Calculated properties

We ran GFN1-xTB (tight binding) on TaNbPt2S6Se2 in Cm (-4.5% biaxial strain in the (001) plane, other dimensions held) and found that its average DOS within approximately ±0.4 eV of the Fermi level is 0.495 states/eV per atom, its strain energy E_s is 31.08 meV atom⁻¹ and its average in-plane stress (tensile positive) is -8.022 GPa. We ran HSE06 hybrid DFT on Nb5Bi in Cmmm and found that its average DOS within approximately ±0.4 eV of the Fermi level is 0.573 states/eV per atom. When W2CuRuIr2Rh2 in C222 is calculated with OFR2, the average DOS within approximately ±0.4 eV of the Fermi level is 0.650 states/eV per atom. When ordered TiSe1.25Te0.75 in P3m1 (on the lattice of Mo4Se5Te3) is calculated with BEEF-vdW, the average DOS within approximately ±0.4 eV of the Fermi level is 0.744 states/eV per atom. We ran PBEsol+SOC on Nb5Fe in P4/mmm and found that its average DOS within approximately ±0.4 eV of the Fermi level is 1.043 states/eV per atom, its largest single-site spin moment (m_max) is 1.164 μ_B and its max. abs. orbital moment on a single atom is 0.032 μ_B. We ran DFT (PBEsol) on CuAl2-type Ta2Ni in I4/mcm and found that its average DOS within approximately ±0.4 eV of the Fermi level is 0.910 states/eV per atom. When YAgAl in P-6m2 is calculated with optB86b-vdW, the average DOS within approximately ±0.4 eV of the Fermi level is 0.625 states/eV per atom. We ran SG4 on Hf2ZrIn9 in Fmmm and found that its average DOS within approximately ±0.4 eV of the Fermi level is 0.367 states/eV per atom and its ΔE_mix vs. I4/mmm ZrIn3 and I4/mmm HfIn3 is -0.359 meV atom⁻¹. When Ti2GeAsTe2 in P-4m2 is calculated with GAM, the average DOS within approximately ±0.4 eV of the Fermi level is 0.435 states/eV per atom. We ran DFT-LDA on IrAlO4 in I41md and found that its average DOS within approximately ±0.4 eV of the Fermi level is 0.304 states/eV per atom. When Ca2Pt3Zn in R-3m is calculated with HSE06 hybrid DFT, the average DOS within approximately ±0.4 eV of the Fermi level is 0.285 states/eV per atom. When Y6Co4NiPd in I4/mmm (-1.2% uniaxial strain along [100]) is calculated with HSE06 hybrid DFT, the average DOS within approximately ±0.4 eV of the Fermi level is 0.434 states/eV per atom, the spin polarisation of the electronic states near the Fermi level is 16.87 %, the largest single-site spin moment (m_max) is 1.585 μ_B, the strain energy E_s is 1.078 meV atom⁻¹ and the uniaxial normal stress (compression negative) is -1.478 GPa. We ran r2SCAN meta-GGA on Sr3Cu2AgAs3 in R32 and found that its average DOS within approximately ±0.4 eV of the Fermi level is 0.181 states/eV per atom, its frequency of the highest optical mode at Γ in the computed cell is 219.1 cm-1 and its ΔE_mix vs. P-6m2 SrCuAs and P-6m2 SrAgAs is 0.196 meV atom⁻¹. We ran HSE06 hybrid DFT on Nb2IrPt5 in I4/mmm and found that its average DOS within approximately ±0.4 eV of the Fermi level is 0.696 states/eV per atom, its G_VRH is 110.0 GPa, its E_Hill is 293.2 GPa, its frequency of the highest optical mode at Γ in the computed cell is 175.3 cm-1, its ΔE_mix vs. Pm-3m NbIr3 and Pm-3m NbPt3 is -12.86 meV atom⁻¹ and its Poisson's ratio ν_H in the Hill approximation is 0.332. We ran rev-vdW-DF2 on Ta3Mo2WB6 in C2 and found that its average DOS within approximately ±0.4 eV of the Fermi level is 0.350 states/eV per atom. When Ge11C in P3m1 is calculated with optPBE-vdW, the average DOS within approximately ±0.4 eV of the Fermi level is 0.127 states/eV per atom. We ran r2SCAN meta-GGA on Zr4Ti3VAs4 in C2/m and found that its average DOS within approximately ±0.4 eV of the Fermi level is 0.512 states/eV per atom, its frequency of the highest optical mode at Γ in the computed cell is 347.9 cm-1 and its ΔE_mix vs. I4/mmm ZrTiAs and I4/mmm ZrVAs is -4.399 meV atom⁻¹. We ran MS-B86bl on Hf4AlPb in I422 and found that its average DOS within approximately ±0.4 eV of the Fermi level is 0.677 states/eV per atom. When VMoSi4C6 in P3m1 is calculated with r2SCAN meta-GGA, the average DOS within approximately ±0.4 eV of the Fermi level is 0.324 states/eV per atom. We ran HSE06 hybrid DFT on Ni3AgAu2In6 in R-3 (+4.5% biaxial strain in the (0001) plane) and found that its average DOS within approximately ±0.4 eV of the Fermi level is 0.383 states/eV per atom, its strain energy E_s is 34.54 meV atom⁻¹ and its average in-plane stress (tensile positive) is 5.576 GPa. When Sn5SiP6 in Cm is calculated with r2SCAN+rVV10, the average DOS within approximately ±0.4 eV of the Fermi level is 0.065 states/eV per atom and the ΔE_mix vs. R3m SiP and R3m SnP is 19.25 meV atom⁻¹. When ordered In1.5Ga1.5AsBi2 in Pmm2 is calculated with DFT-LDA, the average DOS within approximately ±0.4 eV of the Fermi level is 0.144 states/eV per atom. When HfZrO2 in P321 is calculated with OFR2, the average DOS within approximately ±0.4 eV of the Fermi level is 0.055 states/eV per atom and the ΔE_mix vs. P-62m ZrO and P-62m HfO is 3.191 meV atom⁻¹. We ran rVV10 on TaNbCSe2 in C2/m and found that its average DOS within approximately ±0.4 eV of the Fermi level is 0.246 states/eV per atom, its G_VRH is 36.42 GPa, its E_Hill is 92.62 GPa, its frequency of the highest optical mode at Γ in the computed cell is 582.1 cm-1, its ΔE_mix vs. R-3m Nb2CSe2 and R-3m Ta2CSe2 is -2.001 meV atom⁻¹ and its Poisson's ratio ν_H in the Hill approximation is 0.272.